r2SCAN+U gives Li8CoO6 (P63cm) an average Li Bader charge of 0.88 e, an average Co Bader charge of 1.70 e and an average O Bader charge of -1.46 e.